{"formula": "monoclinic HfO2", "case": "N-on-O substitution, on the O site with 4 Hf neighbours at a mean 2.20 Å, net spin 1 μB at charge 0 and 0 μB at charge -1, in a metastable form at charge 0", "xc": "r2SCAN", "remark": "one charge is never the lowest (negative U); the host also self-traps holes; such energies were too low in their lab check", "vertical photoionization energy (hole release from charge 0) [eV]": 1.94}